formula & symmetry & theory & formation energy per atom [eV atom⁻¹] \\
\hline
tetragonal Ag1 K1 Se1 & P4/nmm, No. 129 & r2SCAN+rVV10 & -0.80 \\
triclinic As1 H1 O4 Zn2 & P1, No. 1 & r2SCAN & -1.39 \\
orthorhombic Br1 Cl2 Li2 Na1 & Cmc2$_{1}$, No. 36 & r2SCAN & -1.95 \\
GaAlBr2Cl2 & Fmm2 & r2SCAN+D4 & -1.27 \\
orthorhombic Pd5 Ti1 & Cmmm, No. 65 & r2SCAN & -0.49 \\
monoclinic Br6 Ge1 Pb1 Rb2 & Pc, No. 7 & r2SCAN & -1.31 \\
rhombohedral Ca1 F6 Sn1 & R$\bar{3}$, No. 148 & r2SCAN & -3.32 \\
orthorhombic Be1 Cs1 P1 & Cmcm, No. 63 & r2SCAN & -0.41 \\